r2SCAN+U predicts that K2Fe4O7 (potassium iron oxide) (P-31m, No. 162) has a heat of formation of -1.77 eV/atom.